When Hf2ZrC3 (P-3m1) is calculated with DFT-PBEsol, the DOS near EF (about ±0.2 eV) is 0.144 states/eV per atom, the directionally averaged bare plasma frequency is 3.388 eV, the bare in-plane plasma frequency ωp,ab is 3.374 eV, the unscreened plasma frequency along c is 3.415 eV, the direction-averaged ρλ is 28.89 10⁻¹⁶ Ω m² and the ρλ figure of merit for basal-plane transport is 29.19 10⁻¹⁶ Ω m². We ran DFT-PBEsol on Zr2HfCN2 (I4/mmm) (on the lattice of Ti2HfCN2) and found that its DOS near EF (about ±0.2 eV) is 0.235 states/eV per atom, its directionally averaged bare plasma frequency is 7.535 eV, its bare in-plane plasma frequency ωp,ab is 7.700 eV, its unscreened plasma frequency along c is 7.194 eV, its direction-averaged ρλ is 8.692 10⁻¹⁶ Ω m² and its ρλ figure of merit for basal-plane transport is 8.488 10⁻¹⁶ Ω m².